{"formula": "monoclinic Sr2CaNi7B2", "sg": "No. 12", "case": "Pt atom occupying a Ni lattice site (Pt_Ni) (6-fold site), site fraction 1/21", "xc": "PBEsol", "substitution energy [eV]": -1.68}
{"formula": "SrLa4", "sg": "I4/mmm", "case": "Ta substituting for Sr, 1 in 5", "xc": "HSE06", "substitution energy [eV]": 2.94}
{"formula": "tetragonal ScHf2Zr4Ti", "sg": "No. 123", "case": "Pb atom occupying a Ti lattice site (Pb_Ti), site fraction 1/4", "xc": "SOGGA", "remark": "doubtful: it includes the strain energy of another functional's geometry", "substitution energy [eV]": -0.88}
{"formula": "tetragonal Ba2Nb5O9", "sg": "No. 123", "case": "In atom occupying a Nb lattice site (In_Nb) (5-fold site), site fraction 1/10", "xc": "MGGAC", "density of states within about 0.4 eV of the Fermi level [states/eV per atom]": 0.202}
{"formula": "gamma-TiAl", "sg": "No. 123", "xc": "r2SCAN", "density of states within about 0.4 eV of the Fermi level [states/eV per atom]": 0.813}
{"formula": "YRh2GaSi", "sg": "P4/nmm", "xc": "r2SCAN", "formation energy [eV per atom]": -1.06}
{"formula": "Ti10Al3Sb3", "sg": "P-62m", "xc": "LDA", "density of states within about 0.4 eV of the Fermi level [states/eV per atom]": 0.932}
{"formula": "monoclinic Y5HfN6(0 1 0) surface", "sg": "No. 12", "case": "15.2-Å-thick slab", "xc": "PET-OMAD-S (machine-learned potential)", "surface energy [J/m²]": 2.03}
{"formula": "KZrTe2", "sg": "R3m", "case": "Sb substituting for Te (site 2 of 2), 1 in 14", "xc": "PBEsol", "density of states within about 0.4 eV of the Fermi level [states/eV per atom]": 0.480}
{"formula": "tetragonal Li2CdSiS4(1 0 0) surface", "sg": "No. 82", "case": "14.0-Å-thick slab", "xc": "PBEsol", "calculated band gap [eV]": 2.74, "experiment": "bulk Li2CdSiS4 (orthorhombic, Pmn21): band gap = 3.76 eV"}
{"formula": "monoclinic Ge2Si", "sg": "No. 10", "xc": "PBEsol", "volume [Å³ per atom]": 21.9}
{"formula": "monoclinic PbBiO2F", "sg": "No. 11", "case": "Li atom occupying a Pb lattice site (Li_Pb), site fraction 1/6", "xc": "PBEsol", "substitution energy [eV]": 0.05}
{"formula": "rhombohedral NaBa3TaO6", "sg": "No. 167", "case": "Ge atom occupying a Ta lattice site (Ge_Ta), site fraction 1/4", "xc": "DD-PBE0", "calculated gap between filled and empty levels [eV]": 0.000, "net spin moment of the cell [μB]": 1, "largest spin moment on one atom [μB]": 0.154}
{"formula": "Ti5Co4Pd", "sg": "P4/mmm", "case": "neutral Ti vacancy (site 3 of 3), 40-atom cell", "xc": "PBEsol", "remark": "doubtful", "net spin moment of the cell [μB]": 8.089}
{"formula": "tetragonal BaMgAg2In", "sg": "No. 119", "case": "Sr atom occupying a Ba lattice site (Sr_Ba), site fraction 1/5", "xc": "HSE06", "substitution energy [eV]": 0.05}
{"formula": "HgGaTeI", "case": "Zn atom occupying a Ga lattice site (Zn_Ga) in a sheet, site fraction 1/9", "xc": "HSE06", "remark": "doubtful", "electron affinity [eV]": 5.12}